| Formula | Symmetry | System | Theory | Remark | Substitutional energy [eV] |
|---|---|---|---|---|---|
| BaAuZn2Ge | I4mm | Ag substituting for Au, 1 in 5 | hybrid DFT (HSE06) | - | 0.8 |
| Ti3C2N | C2/m | Mo substituting for Ti (site 2 of 2), 1 in 15 | r2SCAN+D3(BJ)-ATM+SOC | doubtful: it includes the strain energy of another functional's geometry | 2.3 |
| La7Bi2SbN2 | I4/mmm | Si substituting for Bi, 1 in 4 | PET-OMat-S (machine-learned potential) | - | 1.0 |
| WSi4C5 | No. 160 | substitutional Ga impurity at the Si site (site 4 of 4), 1 in every 16 substituted | hybrid DFT (HSE06) | doubtful: the cells may differ in a second way, such as a distortion that only some of them made, so their differences needn't come from the stated change | 1.7 |
| VTi3C2N2 | No. 123 | substitutional Nb impurity at the vanadium site, 1 in every 4 substituted | SG4 | doubtful: it includes the strain energy of another functional's geometry | -0.3 |
| SnHfMg4O8 | No. 216 | substitutional Sb impurity at the Sn site, 1 in every 4 substituted | r2SCAN+D3(BJ) | - | 1.8 |
| Al3Mo2V2 | No. 166 | substitutional Ta impurity at the Mo site, 1 in every 8 substituted | r2SCAN+D3(BJ)+SOC | - | 0.5 |
| copper zinc silicon selenide | No. 31 | substitutional Ga impurity at the Zn site, 1 in every 4 substituted | hybrid DFT (HSE06) | doubtful: it includes the strain energy of another functional's geometry | 1.5 |